Simulation summary

DFT-LDA run on CdI2-type silicon(IV) sulfide (P-3m1) (remark: doubtful: it includes the strain energy of another functional's geometry) finished: energy relative to the Ibam structure = -17.69 meV/atom
PBE+D3(BJ) run on silicon(IV) selenide (SiSe2) (P6_3/mmc) finished: energy relative to the Ibam structure = 391.2 meV/atom